First-principles data

AlO6Pb2Ta in P4/mmm, no. 123, under biaxial strain of -1% in the (001) plane; DFT (r2SCAN) (remark: doubtful); average electron effective mass 0.43 m_e
ordered Mg0.4Zn0.6O in R3m, no. 160; SevenNet-l3i5 (machine-learned potential); enthalpy of formation -1.90 eV per atom